Computed values

crystal, case, method, remark, kinetic barrier [eV]
(100) surface of Si0.5Ge0.5 in the 2×1 reconstruction with one H at each end of every dimer, "etch step (*Ge)(*Si)SiH2 → the surface without it + SiH2(g) (SiH2 leaving; once the site has reacted with 1 H2), at the Si that starts bonded to H at 1.49, H at 1.49, Si at 2.35 and Ge at 2.39 Å, whose 2.39 Å bond breaks, whose 2.35 Å bond breaks, 1.22 nm² cell", HSE06-D3(BJ)//r2SCAN+rVV10, r2SCAN+rVV10 missed its lab check on barriers; no saddle was found; one random arrangement of the alloy, 4.92